Calculated properties

Cs₄Au₂BiAs (Amm2, #38), 197Au Mössbauer resonance by r2SCAN+rVV10 -> Au quadrupole splitting -5.20 mm/s, principal EFG component Vzz at the Au site -49.0 ×10²¹ V/m², EFG asymmetry parameter η at the Au site 0.10